[HSE] monoclinic As2Te3, Al_As, 4i Wyckoff site, 6 Te neighbours, mean distance 2.88 Å: distance from the Al atom to its nearest neighbour, Te (charge 0) = 2.71 Å, displacement of the Al atom from the lattice site (charge 0) = 0.07 Å
[DD-RSH-CAM] 2H-MoTe2, Al_i (remark: this charge state isn't settled): distance from the Al atom to its nearest neighbour, Te (charge +3) = 2.75 Å